crystal & system & functional & remark & result \\
\hline
InN (P63mc) with Ge on 1.39% of the In sites (4.5×10²⁰ cm⁻³) & periodic array of neutral dopants, at the undoped r2SCAN lattice, no spin-orbit coupling & TASK on r2SCAN geometries & not checked against measurements & root-mean-square matrix element for electron scattering by dopants, multiplied by the cell volume, at wavevector transfer 0.37 Å⁻¹ and 0.90 eV from the band edge 40 eV Å³ \\
4H-SiC:Pb (P63mc, 1.56% of C sites, [Pb] = 7.6×10²⁰ cm⁻³) & neutral dopant in a periodic supercell, hexagonal site with 4 Si neighbors, undoped r2SCAN lattice parameters, 3m site symmetry, without SOC & HSE06 on r2SCAN geometries & not checked against measurements; another form is close in energy, and other methods may prefer it & root-mean-square matrix element for electron scattering by dopants, multiplied by the cell volume, at wavevector transfer 1.18 Å⁻¹ and 0.00 eV from the band edge 100 eV Å³ \\
α-Ga$_2$O$_3$ (R-3c) with Al at 6.25% of the Ga positions and a dopant density of 2.6 × 10²¹ /cm³ & periodically repeated neutral dopants, lattice constants fixed at the undoped r2SCAN values, no SOC & TASK on r2SCAN geometries & not checked against measurements & root-mean-square matrix element for electron scattering by dopants, multiplied by the cell volume, at wavevector transfer 0.86 Å⁻¹ and 1.91 eV from the band edge 30 eV Å³ \\
AlP (F-43m) with S on 3.12% of the P sites (7.6×10²⁰ cm⁻³) & periodic array of neutral dopants, at the undoped r2SCAN lattice, no spin-orbit coupling & LAK on r2SCAN geometries & not checked against measurements & root-mean-square matrix element for electron scattering by dopants, multiplied by the cell volume, at wavevector transfer 1.15 Å⁻¹ and 0.00 eV from the band edge 48 eV Å³ \\
Zn2SnO4 (P4122) with Ce on 3.12% of the Zn sites (7.7×10²⁰ cm⁻³) & periodic array of neutral dopants, site beside 4 O, at the undoped r2SCAN lattice, no spin-orbit coupling & LAK on r2SCAN geometries & not checked against measurements; the relaxation didn't fully converge & root-mean-square matrix element for electron scattering by dopants, multiplied by the cell volume, at wavevector transfer 0.63 Å⁻¹ and 1.11 eV from the band edge 44 eV Å³ \\
rutile GeO$_2$ (P42/mnm) containing 2.2×10²¹ cm⁻³ substitutional Ti on Ge sites (6.25% site fraction) & periodically repeated neutral dopants, lattice constants fixed at the undoped r2SCAN values, no SOC & LAK on r2SCAN geometries & not checked against measurements & root-mean-square matrix element for electron scattering by dopants, multiplied by the cell volume, at wavevector transfer 0.90 Å⁻¹ and 1.89 eV from the band edge 39 eV Å³ \\
cubic SrTiO3 (Pm-3m) with Si on 12.5% of the Ti sites (2.1×10²¹ cm⁻³) & periodic array of neutral dopants, at the undoped r2SCAN lattice, no spin-orbit coupling & TASK on r2SCAN geometries & not checked against measurements & root-mean-square matrix element for electron scattering by dopants, multiplied by the cell volume, at wavevector transfer 0.80 Å⁻¹ and 0.09 eV from the band edge 60 eV Å³ \\
GaN (P63mc) with Cl on 2.78% of the N sites (1.2×10²¹ cm⁻³) & periodic array of neutral dopants, at the undoped r2SCAN lattice, no spin-orbit coupling & HSE06 on r2SCAN geometries & not checked against measurements & root-mean-square matrix element for electron scattering by dopants, multiplied by the cell volume, at wavevector transfer 0.61 Å⁻¹ and 1.21 eV from the band edge 110 eV Å³ \\
Te-doped BAs (F-43m, 5.7×10²⁰ cm⁻³, 1.56% of As sites substituted) & periodically repeated neutral dopants, lattice constants fixed at the undoped r2SCAN values, no SOC & TASK on r2SCAN geometries & not checked against measurements & root-mean-square matrix element for electron scattering by dopants, multiplied by the cell volume, at wavevector transfer 0.66 Å⁻¹ and 0.01 eV from the band edge 35 eV Å³ \\
α-Ga$_2$O$_3$ (R-3c) with Sn at 3.12% of the Ga positions and a dopant density of 1.3 × 10²¹ /cm³ & periodically repeated neutral dopants, lattice constants fixed at the undoped r2SCAN values, no SOC & HSE06 on r2SCAN geometries & not checked against measurements & root-mean-square matrix element for electron scattering by dopants, multiplied by the cell volume, at wavevector transfer 0.70 Å⁻¹ and 1.31 eV from the band edge 94 eV Å³ \\
Ge-doped diamond (Fd-3m) with [Ge] = 5.5×10²¹ cm⁻³ (3.12 at.% on C sites) & periodically repeated neutral dopants, lattice constants fixed at the undoped r2SCAN values, no SOC & LAK on r2SCAN geometries & not checked against measurements & root-mean-square matrix element for electron scattering by dopants, multiplied by the cell volume, at wavevector transfer 1.25 Å⁻¹ and 0.34 eV from the band edge 24 eV Å³ \\
F-43m phase of GaP with S-for-P substitution at 6.25% of the P positions (doping level 1.5×10²¹ cm⁻³) & periodically repeated neutral dopants, lattice constants fixed at the undoped r2SCAN values, no SOC & TASK on r2SCAN geometries & not checked against measurements & root-mean-square matrix element for electron scattering by dopants, multiplied by the cell volume, at wavevector transfer 1.15 Å⁻¹ and 0.03 eV from the band edge 82 eV Å³ \\